Compound; Space group; Case; Theory; Remark; Result
beta-tellurium trioxide; -; gallium substitutional on tellurium (Ga_Te), 1-in-8 replacement; DFT (PBEsol); -; "net spin moment of the cell 3 μB; largest spin moment on one atom 0.346 μB"
MgHg2Te3; Cc; (010) surface, 6.9 Å film; r2SCAN+D3(BJ); -; electron affinity 3.7 eV
AuPd4Sc (100); Cmmm; film 6.0 angstroms in thickness; DFT (PBEsol); -; density of states within about 0.2 eV of the Fermi level 0.514 states/eV per atom
SnHfS2Te2; P2/m; -; r2SCAN+D3(BJ); -; formation energy -0.8 eV per atom
AlRuZr; Cmcm; -; HSE06 hybrid DFT; -; calculated band gap 0.0 eV
Y8GaSb3Te4; R-3m; neutral Te vacancy (site 2 of 2), 32-atom cell, from the pure elements; PET-MAD-S 1.6 (machine-learned potential); -; formation energy 4.3 eV
RuNi4Al5; P4/mmm; -; MACE-MPA-0 (machine-learned potential); -; "shear modulus (Hill average) 82.55 GPa; Young's modulus (Hill average) 213.7 GPa; elastic constant C11 242.4 GPa; elastic constant C12 142.1 GPa; elastic constant C13 133.5 GPa; elastic constant C33 254.6 GPa"
CdHg4Te5; I-4; neutral Te interstitial, 30-atom cell, from the pure elements; r2SCAN+rVV10+SOC; doubtful: it includes the strain energy of another functional's geometry; formation energy 1.3 eV
Y2Au2Pb; P42/mnm; -; DFT (PBEsol); -; "elastic constant C44 41.05 GPa; Poisson's ratio (Hill average) 0.319; longitudinal speed of sound in a polycrystal 3.435 km/s; transverse speed of sound in a polycrystal 1.771 km/s; elastic Debye temperature 207.1 K"
Ca2SiO4; C2/c; (001) surface, 5.9 Å film; DFT (PBEsol); -; electron affinity 2.5 eV
strontium metavanadate; C2/c; -; r2SCAN meta-GGA; -; "lattice constant a 10.85 Å; lattice constant b 10.53 Å; lattice constant c 5.921 Å; density 2.967 g/cm³; mean distance to the nearest neighbour 1.771 Å; β of the conventional cell 109.0 °"
AuPd4Nb5 (101); P4/mmm; film 11.1 angstroms in thickness; r2SCAN+D3(BJ); -; work function 4.2 eV
Al2Fe2La2C (010); C2/m; film 8.4 angstroms in thickness; r2SCAN+rVV10; -; work function 3.7 eV
Cr2AgS4; I41/amd; Hg substituting for Ag, 1 in 4; PBEsol+DMFT; -; "largest lasting moment of a d shell in the paramagnet 2.971 μB; largest instantaneous moment of a d shell 3.228 μB"
In3Ni2; P-3m1; rhenium substitutional on nickel (Re_Ni), 1-in-12 replacement; HSE06 hybrid DFT; doubtful; substitution energy 2.4 eV
Pd5La2P2; P4/mmm; neutral interstitial carbon (C_i), periodic cell with 36 atoms; HSE06 hybrid DFT; -; density of states within about 0.4 eV of the Fermi level 0.259 states/eV per atom